First-principles data

r²SCAN+rVV10 gives hexagonal close-packed Ir a N(E) within ~0.2 eV of EF of 1.186 states/eV per atom and a mean Fermi speed of 5.279 10⁵ m/s.

SevenNet-l3i5 (machine-learned potential) gives a free-standing 2D crystal of Sn₃S₃TeSe₂ a heat of formation of -0.31 eV per atom.

PET-MAD-S 1.6 (machine-learned potential) gives rhombohedral CdSnSeTe (R3m, #160) a C11 of 62.33 GPa, a C12 of 36.29 GPa, a C13 of 20.17 GPa, a C33 of 43.25 GPa and a C44 of 0.68 GPa.

DFT (PBE) gives a neutral N vacancy (site 2 of 6) in trigonal InGa₄AlN₆ (P3m1, #156) (36-atom cell, from the pure elements) an E_f of 3.43 eV.

LDA+U predicts that a free-standing 2D crystal of orthorhombic FeOCl (Pmmn, #59) (1 layer) (remark: not the ground state) has an ionization potential of 7.24 eV.

DFT (PBE) predicts that neutral antisite Se on the Ga sublattice (next to 1 Al, 2 S and 1 Se) in a sheet of AlGa₅Se₃S₃ (36-atom cell) (remark: doubtful) has an ionization potential of 5.61 eV.

PBE+D3(BJ) predicts that a free-standing 2D crystal of orthorhombic Ni₂PClBr₂ (Pmm2, #25) (2 layers) (remark: doubtful) has a cleavage energy of 0.29 J/m^2.

DFT-LDA gives a neutral W vacancy in trigonal WSiC₂ (P3m1, #156) (36-atom cell, from the pure elements) (remark: doubtful: it includes the strain energy of another functional's geometry) an E_f of 3.33 eV.

PBE+D3(BJ) predicts that Pt4Se4TeS3 (P3m1) has an average volume per atom of 19.5 Å³/atom.

HSE06 hybrid DFT predicts that a free-standing 2D crystal of Bi₃SbTe₃Se₃ has an ionization potential of 5.58 eV.

WC gives C54 TiGe2 (Fddd) a N(E) within ~0.2 eV of EF of 0.374 states/eV per atom.

revTPSS predicts that triclinic Pt₃PdBi₃Sb₅ (P1, #1) has a N(E) within ~0.4 eV of EF of 0.334 states/eV per atom.

PBE+D3(BJ) gives WSnS2Se2 (P3m1) a unit cell dimension a of 3.420 Å and a c-axis lattice parameter of 12.35 Å.

DFT (PBE) gives the (311) facet of cubic SrF₂ (Fm-3m, #225) (10.6 Å film) an ionization potential of 6.92 eV. As measured, SrF2 (Fm-3m) has an ionisation energy of 10.96 eV (printed as work function, Fermi energy plus half the gap).

DFT (PBE) gives monoclinic CoIrNi₆Ge₄Si₄ (Pm, #6) a calculated electronic band gap of 0.00 eV.

DFT (PBE) predicts that a free-standing 2D crystal of BiSbSeTe₂ has a calculated electronic band gap of 0.73 eV.

HSE06@PBE predicts that monoclinic MgCdZn₂Se₄ (Pm, #6) has a calculated electronic band gap of 1.98 eV.

DFT (PBEsol) predicts that rhombohedral Hf₃Ti₃N₄ (R32, #155) has a unit cell dimension a of 5.351 Å and a c-axis lattice parameter of 14.83 Å.

HSE06@PBE gives the (100) facet of orthorhombic ZrGe₂SiO₈ (Cmmm, #65) (9.3 Å film) an ionization potential of 8.13 eV.

DFT (PBEsol) gives the (11-20) facet of trigonal CdZnS₂ (P3m1, #156) (5.9 Å film) a surface energy γ of 0.42 J/m^2.

BLYP gives a (010)-oriented film of LaPt₂GeSi (about 11 Å thick ({100} on the underlying tetragonal axes)) a N(E) within ~0.2 eV of EF of 0.451 states/eV per atom.

DFT (PBEsol) predicts that Al2InGa9N12 (Cm) has a calculated electronic band gap of 1.97 eV.

LAK predicts that the (010) facet of monoclinic HfZrO₄ (P2₁/m, #11) (3.6 Å film) has an ionization potential of 6.59 eV.

r2SCAN meta-GGA predicts that the (110) facet of cubic LiPd₂Cu (Fm-3m, #225) (8.5 Å film) has a calculated electronic band gap of 0.00 eV.

DFT (PBE) gives the (10-10) facet of trigonal HfZr₂CN₂ (P-3m1, #164) (8.4 Å film) (remark: doubtful: it includes the strain energy of another functional's geometry) a surface energy γ of 2.69 J/m^2.

DFT (PBEsol) predicts that neutral antisite Al on the As sublattice in AlAs (32-atom cell) (remark: doubtful: the moment doesn't fit the electron count, so bands are partly filled on this k-mesh) has a M_tot per cell of 1.808 Bohr magnetons and a maximum local spin moment of 0.133 Bohr magnetons.

DFT (PBEsol) gives a neutral H interstitial in HfGe2 (Cmcm) (30-atom cell) a N(E) within ~0.4 eV of EF of 0.311 states/eV per atom.

DFT (PBEsol) gives a Mo substitutional on Hf in rhombohedral Hf₂Zr₂C₃N (R-3m, #166) (1 in 8) a substitution energy of 2.90 eV.

GLLB-SC predicts that monoclinic ZnSiPAs (Cc, #9) has a harmonic average of the effective mass of holes over crystal directions of 0.254 m₀.

r2SCAN meta-GGA gives a Re substitutional on W (site 1 of 2) in orthorhombic W₂MoCrC₄ (Pmm2, #25) (25% Re) a unit cell dimension a of 2.872 Å, a length of lattice vector b of 5.555 Å, a c-axis lattice parameter of 4.955 Å, an average distance from the impurity site to the 6 nearest atoms of 2.182 Å and a volume change per atom of -0.724 %.

DFT (PBE) predicts that a neutral interstitial H atom in tetragonal YIrCoSi₂ (I-4m2, #119) (25-atom cell) has a N(E) within ~0.4 eV of EF of 0.450 states/eV per atom.

DFT (PBE) gives tetragonal CaMgWMoO₈ (I-4, #82) an average volume per atom of 12.4 Å³/atom.